DFT results

- glassy In2O3, O atom (bonded to 3 In at 2.01 to 2.11 Å), defect-free, quenched sample 7: r2SCAN with semicore states (remark: such values missed their lab check; a learned potential made the glass) quadrupole coupling C_Q of ¹⁷O 5.10 MHz
- amorphous Ga-Zn oxide (Ga:Zn = 5:1), O atom (bonded to 2 Ga and 1 Zn; 2.49 Å from the defect) at interstitial H (charge -1; as a hydroxyl; nearest metals Ga at 2.3 Å, Zn at 2.4 Å, Ga at 2.6 Å, Ga at 3.1 Å and Zn at 3.2 Å): LAK on r2SCAN geometries (remark: such values missed their lab check; a learned potential made the glass; metals trap two of the electrons) quadrupole coupling C_Q of ¹⁷O -2.22 MHz
- glassy Ga2O3, O atom (bonded to 3 Ga; 2.78 Å from the defect) at interstitial H (charge -1; as H on metal; nearest metals Ga at 1.6 Å, Ga at 1.8 Å, Ga at 2.8 Å, Ga at 2.9 Å and Ga at 3.0 Å): LAK on r2SCAN geometries (remark: such values missed their lab check; a learned potential made the glass; usually not the lowest form at this charge) quadrupole coupling C_Q of ¹⁷O 5.27 MHz
- amorphous oxide of In and Ga in the atomic ratio 1:1, O atom (bonded to 2 In and 2 Ga at 1.88 to 2.38 Å), defect-free, quenched sample 5: r2SCAN with semicore states (remark: such values missed their lab check; a learned potential made the glass; the sign means little, as η is near 1) quadrupole coupling C_Q of ¹⁷O 3.04 MHz
- amorphous In-Ga-Zn-O (In:Ga:Zn = 1:1:2), O atom (bonded to 1 In, 1 Ga and 2 Zn; 3.35 Å from the defect) at an O vacancy (charge +2; the missing O was bonded to 1 Ga and 3 Zn; nearest metals Zn at 2.2 Å, Zn at 2.3 Å, Zn at 2.3 Å, Ga at 2.7 Å and Zn at 3.2 Å): r2SCAN meta-GGA (remark: such values missed their lab check; a learned potential made the glass) quadrupole coupling C_Q of ¹⁷O 2.66 MHz, field-gradient asymmetry η 0.53
- amorphous oxide of In and Ga in the atomic ratio 1:5, O atom (bonded to 3 Ga; 2.57 Å from the defect) at an O vacancy holding one H (charge -1; as H on metal; the missing O was bonded to 3 Ga; nearest metals Ga at 1.7 Å, Ga at 1.8 Å, Ga at 2.2 Å, In at 3.2 Å and Ga at 3.4 Å): r2SCAN meta-GGA (remark: such values missed their lab check; a learned potential made the glass; metals trap two of the electrons, and in HSE06 such forms are almost never as stable as charge +1) quadrupole coupling C_Q of ¹⁷O 6.54 MHz, field-gradient asymmetry η 0.12
- amorphous oxide of In and Zn in the atomic ratio 1:3, O atom (of a hydroxyl; neighbours Zn at 2.07 Å (which has 4 O), In at 2.22 Å (6 O), In at 2.35 Å (6 O); H at 0.974 Å; 0.97 Å from the defect) at interstitial H (charge +1; as a hydroxyl; nearest metals Zn at 2.4 Å, In at 2.5 Å, Zn at 2.5 Å, In at 2.6 Å and Zn at 3.0 Å): HSE06 on r2SCAN geometries (remark: such values missed their lab check; a learned potential made the glass) quadrupole coupling C_Q of ¹⁷O -5.59 MHz, field-gradient asymmetry η 0.44
- amorphous oxide of In and Zn in the atomic ratio 2:1, O atom (bonded to 3 In and 1 Zn; 3.78 Å from the defect) at interstitial H (charge +1; as a hydroxyl; nearest metals In at 2.6 Å, In at 2.7 Å, In at 2.7 Å, Zn at 2.8 Å and In at 2.9 Å): HSE06 on r2SCAN geometries (remark: such values missed their lab check; a learned potential made the glass; includes a lasting rearrangement of the glass) quadrupole coupling C_Q of ¹⁷O 3.97 MHz
- amorphous In-Ga-Zn oxide (In:Ga:Zn = 4:1:1), O atom (bonded to 2 In and 1 Zn; 3.72 Å from the defect) at an O vacancy holding one H (charge +1; as H on metal; the missing O was bonded to 4 In; nearest metals In at 2.1 Å, In at 2.3 Å, In at 2.5 Å, In at 2.6 Å and Ga at 3.3 Å): r2SCAN meta-GGA (remark: such values missed their lab check; a learned potential made the glass) quadrupole coupling C_Q of ¹⁷O 3.75 MHz, field-gradient asymmetry η 0.42
- amorphous In-Ga-Zn-O (In:Ga:Zn = 2:1:3), O atom (bonded to 2 In and 2 Zn at 1.99 to 2.24 Å), defect-free, quenched sample 7: r2SCAN with semicore states (remark: such values missed their lab check; a learned potential made the glass) quadrupole coupling C_Q of ¹⁷O -2.63 MHz
- amorphous oxide of Ga and Zn in the atomic ratio 1:2, O atom (bonded to 1 Ga and 2 Zn at 1.82 to 1.97 Å), defect-free, quenched sample 6: r2SCAN with semicore states (remark: such values missed their lab check; a learned potential made the glass) quadrupole coupling C_Q of ¹⁷O 3.80 MHz
- amorphous In-Ga-Zn-O (In:Ga:Zn = 3:2:1), O atom (bonded to 3 In and 1 Ga at 1.92 to 2.24 Å), defect-free, quenched sample 5: LAK on r2SCAN geometries (remark: such values missed their lab check; a learned potential made the glass) quadrupole coupling C_Q of ¹⁷O -1.44 MHz
- amorphous In-Ga-Zn-O (In:Ga:Zn = 10:1:1), O atom (bonded to 2 In and 1 Ga at 1.85 to 2.20 Å), defect-free, quenched sample 7: LAK on r2SCAN geometries (remark: such values missed their lab check; a learned potential made the glass) quadrupole coupling C_Q of ¹⁷O 4.76 MHz
- amorphous In-Ga-Zn-O (In:Ga:Zn = 1:4:1), O atom (bonded to 1 In and 2 Ga; 1.92 Å from the defect) at an O vacancy with one H 2.5 Å away (charge +1; as H on metal; the missing O was bonded to 3 Ga; the metals nearest to the vacant site are Ga at 1.8 Å, Ga at 2.2 Å, Ga at 2.3 Å, Zn at 2.8 Å and Ga at 3.1 Å): LAK on r2SCAN geometries (remark: such values missed their lab check; a learned potential made the glass) quadrupole coupling C_Q of ¹⁷O 5.43 MHz
- amorphous In-Ga-Zn-O (In:Ga:Zn = 1:3:6), O atom (bonded to 1 In, 1 Ga and 2 Zn; to 1 Ga and 2 Zn without the defect; 3.84 Å from the defect) at an O vacancy (charge +2; the missing O was bonded to 1 Ga and 3 Zn; nearest metals Zn at 1.7 Å, Ga at 2.3 Å, Ga at 2.6 Å, Zn at 2.8 Å and Zn at 2.8 Å): HSE06 on r2SCAN geometries (remark: such values missed their lab check; a learned potential made the glass; includes a lasting rearrangement of the glass) quadrupole coupling C_Q of ¹⁷O 2.11 MHz
- amorphous In-Ga-Zn-O (In:Ga:Zn = 1:2:1), O atom (bonded to 2 In and 2 Zn; 3.72 Å from the defect) at interstitial H (charge +1; as a hydroxyl; nearest metals Ga at 2.4 Å, Ga at 2.5 Å, In at 2.6 Å, Ga at 2.7 Å and In at 3.0 Å): r2SCAN meta-GGA (remark: such values missed their lab check; a learned potential made the glass; the sign means little, as η is near 1) quadrupole coupling C_Q of ¹⁷O -1.93 MHz, field-gradient asymmetry η 0.93
- amorphous In-Zn oxide (In:Zn = 5:1), O atom (bonded to 4 In; 3.45 Å from the defect) at an O vacancy holding two H (charge 0; as two H on metals; the missing O was bonded to 3 In; nearest metals In at 2.0 Å, In at 2.3 Å, In at 2.5 Å, Zn at 2.9 Å and In at 3.4 Å): HSE06 on r2SCAN geometries (remark: such values missed their lab check; a learned potential made the glass) quadrupole coupling C_Q of ¹⁷O 2.03 MHz
- InGaZnO4 (amorphous, quench rate = 3 K/ps), O atom (bonded to 2 Ga and 1 Zn; 3.03 Å from the defect) at an O vacancy with one H 2.3 Å away (charge -1; as H on metal; the missing O was bonded to 2 In and 1 Ga; the metals nearest to the vacant site are Ga at 1.4 Å, In at 1.8 Å, In at 2.2 Å, Ga at 3.3 Å and Zn at 3.5 Å): LAK on r2SCAN geometries (remark: such values missed their lab check; a learned potential made the glass; metals trap two of the electrons, and in HSE06 such forms are almost never as stable as charge +1) quadrupole coupling C_Q of ¹⁷O 5.06 MHz
- amorphous oxide of Ga and Zn in the atomic ratio 2:1, O atom (bonded to 2 Ga and 1 Zn; 3.51 Å from the defect) at interstitial H (charge +1; as a hydroxyl; nearest metals Ga at 2.4 Å, Zn at 2.5 Å, Zn at 2.6 Å, Ga at 2.8 Å and Ga at 3.1 Å): HSE06 on r2SCAN geometries (remark: such values missed their lab check; a learned potential made the glass) quadrupole coupling C_Q of ¹⁷O 5.22 MHz
- amorphous oxide of In and Zn in the atomic ratio 1:5, O atom (bonded to 4 Zn; 3.97 Å from the defect) at interstitial H (charge -1; as a hydroxyl; nearest metals Zn at 2.4 Å, Zn at 2.4 Å, Zn at 2.4 Å, Zn at 2.6 Å and Zn at 2.7 Å): r2SCAN meta-GGA (remark: such values missed their lab check; a learned potential made the glass; metals trap two of the electrons, and in HSE06 such forms are almost never as stable as charge +1; includes a lasting rearrangement of the glass) quadrupole coupling C_Q of ¹⁷O 1.13 MHz, field-gradient asymmetry η 0.29
- amorphous oxide of In and Ga in the atomic ratio 2:1, O atom (bonded to 4 In at 2.13 to 2.27 Å), defect-free, quenched sample 7: LAK on r2SCAN geometries (remark: such values missed their lab check; a learned potential made the glass) quadrupole coupling C_Q of ¹⁷O -1.50 MHz
- amorphous In-Ga-Zn-O (In:Ga:Zn = 2:3:1), O atom (bonded to 1 In, 2 Ga and 1 Zn; 3.74 Å from the defect) at interstitial H (charge +1; as a hydroxyl; nearest metals Ga at 2.5 Å, In at 2.6 Å, In at 2.6 Å, In at 2.8 Å and Zn at 3.2 Å): r2SCAN meta-GGA (remark: such values missed their lab check; a learned potential made the glass; includes a lasting rearrangement of the glass) quadrupole coupling C_Q of ¹⁷O -1.42 MHz, field-gradient asymmetry η 0.26
- amorphous oxide of In and Ga in the atomic ratio 1:2, O atom (bonded to 2 Ga; 3.58 Å from the defect) at an O vacancy (charge +2; the missing O was bonded to 2 In and 1 Ga; nearest metals In at 2.2 Å, In at 2.3 Å, Ga at 2.8 Å, Ga at 3.3 Å and Ga at 3.5 Å): r2SCAN meta-GGA (remark: such values missed their lab check; a learned potential made the glass; includes a lasting rearrangement of the glass) quadrupole coupling C_Q of ¹⁷O 4.96 MHz, field-gradient asymmetry η 0.89
- amorphous oxide of In and Zn in the atomic ratio 1:2, O atom (bonded to 4 Zn at 1.90 to 2.12 Å), defect-free, quenched sample 4: LAK on r2SCAN geometries (remark: such values missed their lab check; a learned potential made the glass) quadrupole coupling C_Q of ¹⁷O -2.92 MHz
- amorphous In-Ga-Zn-O (In:Ga:Zn = 2:1:2), O atom (bonded to 1 In and 2 Ga; 3.32 Å from the defect) at an O vacancy (charge +2; the missing O was bonded to 2 In, 1 Ga and 1 Zn; nearest metals Ga at 1.6 Å, Zn at 1.9 Å, In at 2.5 Å, In at 2.7 Å and In at 3.3 Å): LAK on r2SCAN geometries (remark: such values missed their lab check; a learned potential made the glass; includes a lasting rearrangement of the glass) quadrupole coupling C_Q of ¹⁷O 5.39 MHz
- amorphous Ga-Zn oxide (Ga:Zn = 1:1), O atom (bonded to 1 Ga and 2 Zn at 1.81 to 1.96 Å), defect-free, quenched sample 5: r2SCAN with semicore states (remark: such values missed their lab check; a learned potential made the glass) quadrupole coupling C_Q of ¹⁷O 4.25 MHz
- amorphous In-Ga-Zn-O (In:Ga:Zn = 3:1:1), O atom (bonded to 2 In and 1 Ga; 3.16 Å from the defect) at an O vacancy holding one H (charge -1; as H on metal; the missing O was bonded to 3 In and 1 Zn; nearest metals In at 2.0 Å, Zn at 2.2 Å, In at 2.3 Å, In at 2.3 Å and Ga at 3.0 Å): r2SCAN meta-GGA (remark: such values missed their lab check; a learned potential made the glass; it may ionize in a larger cell; metals trap two of the electrons, and in HSE06 such forms are almost never as stable as charge +1; includes a lasting rearrangement of the glass) quadrupole coupling C_Q of ¹⁷O 4.20 MHz, field-gradient asymmetry η 0.65
- amorphous oxide of Ga and Zn in the atomic ratio 1:5, O atom (bonded to 4 Zn; 3.23 Å from the defect) at an O vacancy (charge +2; the missing O was bonded to 4 Zn; nearest metals Zn at 2.1 Å, Zn at 2.6 Å, Zn at 2.7 Å, Zn at 2.8 Å and Zn at 3.4 Å): LAK on r2SCAN geometries (remark: such values missed their lab check; a learned potential made the glass) quadrupole coupling C_Q of ¹⁷O 1.70 MHz
- amorphous In-Ga-Zn-O (In:Ga:Zn = 1:1:4), O atom (bonded to 4 Zn; 2.52 Å from the defect) at an O vacancy (charge 0; the missing O was bonded to 3 Zn; nearest metals Zn at 1.6 Å, Zn at 1.7 Å, Zn at 2.1 Å, Zn at 3.0 Å and Zn at 3.0 Å): LAK on r2SCAN geometries (remark: such values missed their lab check; a learned potential made the glass) quadrupole coupling C_Q of ¹⁷O 1.60 MHz
- amorphous In-Ga-Zn-O (In:Ga:Zn = 3:1:2), O atom (bonded to 2 In and 2 Zn; 2.93 Å from the defect) at an O vacancy (charge 0; the missing O was bonded to 3 In; nearest metals In at 1.9 Å, In at 1.9 Å, In at 2.3 Å, Zn at 3.5 Å and Zn at 3.5 Å): HSE06 on r2SCAN geometries (remark: such values missed their lab check; a learned potential made the glass) quadrupole coupling C_Q of ¹⁷O 2.80 MHz
- amorphous In-Ga-Zn oxide (In:Ga:Zn = 5:1:6), O atom (of a hydroxyl; neighbours Zn at 2.06 Å (which has 4 O), Zn at 2.31 Å (5 O), In at 2.42 Å (6 O); H at 0.971 Å; 0.97 Å from the defect) at an O vacancy holding two H (charge +2; as one H on metal and a hydroxyl; the missing O was bonded to 4 Zn; nearest metals Zn at 1.9 Å, Zn at 1.9 Å, Zn at 2.0 Å, Zn at 2.0 Å and Ga at 3.6 Å): r2SCAN meta-GGA (remark: such values missed their lab check; a learned potential made the glass) quadrupole coupling C_Q of ¹⁷O -6.27 MHz, field-gradient asymmetry η 0.46
- amorphous oxide of In and Ga in the atomic ratio 3:1, O atom (bonded to 2 In and 1 Ga at 1.85 to 2.25 Å), defect-free, quenched sample 8: r2SCAN with semicore states (remark: such values missed their lab check; a learned potential made the glass) quadrupole coupling C_Q of ¹⁷O -3.02 MHz